First-principles data

Formula  Space group  Case  Method  Remark  Result  measured
PbNi<sub>4</sub>CaSi<sub>2</sub>  P-6m2, hexagonal  neutral Si antisite on the Pb site (Si<sub>Pb</sub>), 32-atom cell  r²SCAN  -  N(E) within ~0.4 eV of E<sub>F</sub> 0.564 states/eV per atom  -
CsCl-type ZnLa  -  (110) surface plane, 10.6 Å film  GGA-PBE  -  N(E) within ~0.2 eV of E<sub>F</sub> 1.040 states/eV per atom  -
LiGaSe2  I-42d  (110) surface, 10.4 Å film  LDA  -  E<sub>vac</sub> − E<sub>CBM</sub> 3.96 eV  -
ordered CdSn<sub>0.5</sub>Ge<sub>0.5</sub>O<sub>3</sub>  R3, rhombohedral  Sb-for-Ge substitution (Sb<sub>Ge</sub>), 1 in 4  GGA-PBEsol  -  cell length a 5.465 Å; unit-cell parameter c 13.67 Å; average bond length at the dopant site (6 nearest neighbors) 2.007 Å; relative change in volume per atom 3.409 %  -
MoW<sub>2</sub>Si<sub>6</sub>  C2/m, monoclinic  (100) surface plane, 7.8 Å film  r²SCAN  -  average nearest-neighbor distance ⟨d<sub>NN</sub>⟩ 2.521 Å; slab thickness between the outermost nuclei 6.289 Å; smallest interatomic separation 2.505 Å  -
TiIrSi2  P21/m  -  LDA  doubtful: it includes the strain energy of another functional's geometry  formation energy -0.67 eV per atom  -
gamma-copper(I) iodide  -  -  GGA-PBE  -  cell length a 6.079 Å  a = 6.06 Å (zincblende)
WNbSe<sub>3</sub>Te  P3m1, trigonal  neutral missing Nb atom (V<sub>Nb</sub>), 24-atom cell  rev-vdW-DF2  -  N(E) within ~0.4 eV of E<sub>F</sub> 0.362 states/eV per atom  -